Computed values

With r²SCAN, we obtain for HfZrCu4Al2 (P-6m2) a DOS at EF with SOC of 0.33 per eV per atom and an E_coh with spin-orbit coupling of 4.67 eV/atom.